Simulation summary

Q: What does r2SCAN+U give for K2VO8P2 (P4bm)?
A: The quadrupole coupling size (V) is 11.3 MHz, the highest NQR line (V) is 2.42 MHz, the field gradient Vzz (P) is 5.79 ×10²¹ V/m² and the field gradient's asymmetry (P) is 0.62.

Q: What does r2SCAN+U give for CrZnMg14O16 (Pmmm)?
A: The quadrupole coupling size (Cr) is 31.7 MHz and the highest NQR line (Cr) is 17.7 MHz.

Q: What does r2SCAN give for Al3Cu2NiTi2Sc (Amm2)?
A: The quadrupole coupling size (Ti) is 15.5 MHz, the highest NQR line (Ti) is 3.24 MHz, the field gradient Vzz (Ni) is -3.83 ×10²¹ V/m², the field gradient's asymmetry (Ni) is 0.30, the quadrupole coupling size (Ni) is 15.0 MHz and the highest NQR line (Ni) is 7.61 MHz.

Task: estimate the r2SCAN+rVV10 result for USc2K2S6 (C2/m).
Answer: quadrupole coupling size (Sc) 2.60 MHz and highest NQR line (Sc) 0.551 MHz

Task: estimate the r2SCAN+rVV10 result for InSbSe2 (R-3m).
Answer: quadrupole coupling size (Sb) 22.8 MHz, highest NQR line (Sb) 6.84 MHz, field gradient Vzz (Se) 0.65 ×10²¹ V/m² and field gradient's asymmetry (Se) 0.00

Q: What does r2SCAN give for Sc2AsS (R-3m)?
A: The quadrupole coupling size (As) is 4.26 MHz, the highest NQR line (As) is 2.13 MHz, the field gradient Vzz (S) is -0.96 ×10²¹ V/m², the field gradient's asymmetry (S) is 0.00, the quadrupole coupling size (S) is 1.60 MHz and the highest NQR line (S) is 0.802 MHz.

Q: What does r2SCAN give for Pt2Sc2La (I4/mmm)?
A: The quadrupole coupling size (Sc) is 8.33 MHz and the highest NQR line (Sc) is 1.79 MHz.

Task: estimate the r2SCAN result for Ga5CuCa (P4/mmm).
Answer: quadrupole coupling size (Cu) 1.68 MHz and highest NQR line (Cu) 0.840 MHz

Task: estimate the r2SCAN result for Mo3TiK2O12 (R-3m).
Answer: quadrupole coupling size (Ti) 5.20 MHz, highest NQR line (Ti) 1.11 MHz, field gradient Vzz (Mo) -11.6 ×10²¹ V/m², field gradient's asymmetry (Mo) 0.37, quadrupole coupling size (Mo) 6.18 MHz and highest NQR line (Mo) 1.81 MHz

Q: What does r2SCAN give for ZrCu2Li2Se4 (C2/m)?
A: The quadrupole coupling size (Cu) is 5.61 MHz, the highest NQR line (Cu) is 2.82 MHz, the field gradient Vzz (Zr) is 3.14 ×10²¹ V/m², the field gradient's asymmetry (Zr) is 0.81, the quadrupole coupling size (Zr) is 13.4 MHz and the highest NQR line (Zr) is 3.65 MHz.

Q: What does r2SCAN give for scheelite VSmO4?
A: The quadrupole coupling size (O) is 1.82 MHz and the highest NQR line (O) is 0.518 MHz.

Task: estimate the r2SCAN result for Al6Ga2Mn (P-62m).
Answer: quadrupole coupling size (Ga) 25.5 MHz and highest NQR line (Ga) 12.7 MHz